Simulation summary

## AlBrCl₂ on aluminum-terminated D0₂₃-structured ZrAl₃(110)
rev-vdW-DF2 results
shortest bond from adsorbate Al to surface Zr: 2.85 Å
shortest bond from adsorbate Al to surface Al: 2.91 Å
shortest bond from adsorbate Cl to surface Al: 2.36 Å
Al-Br bond length within the adsorbate: 2.34 Å
longest Al-Cl bond length within the adsorbate: 2.38 Å